crystal & theory & interfacial energy [J/m²] \\
\hline
VCoSi on top of ZnO(000-1) & DFT (r2SCAN) & 0.34 \\
Mo$_{3}$Os on top of ZnO(10-10) & DFT (r2SCAN) & 1.75 \\
VPd2 on ZnO(10-10) & DFT (r2SCAN) & 0.55 \\
Au$_{3}$Zn on top of AlGaN$_{2}$(0001) & DFT (r2SCAN) & 1.17 \\
Lu on SiGe(001) & DFT (r2SCAN) & -2.91 \\
HfC on AlP(110) & DFT (r2SCAN) & 1.44 \\
VB2 on β-Ga2O3(100) & DFT (r2SCAN) & 0.09 \\
PdCu on top of 6H-SiC(000-1) & DFT (r2SCAN) & 1.02 \\
Cu on CdSe(10-10) & DFT (r2SCAN) & 1.00 \\
YRh$_{2}$ on top of SiGe(110) & DFT (r2SCAN) & -0.18 \\
IrSn on top of Si(111) & DFT (r2SCAN) & -0.43 \\
Er$_{5}$Ga$_{3}$ on top of GaP(100) & DFT (r2SCAN) & -0.98 \\
YAs on top of AlN(000-1) & DFT (r2SCAN) & 1.67 \\
Er$_{5}$Si$_{3}$ on top of Si(111), with segregated P & DFT (r2SCAN) & -0.06 \\
Nb$_{3}$Ge on top of diamond(100) & DFT (r2SCAN) & 3.00 \\
V$_{2}$AlC on top of GaP(110) & DFT (r2SCAN) & 0.60 \\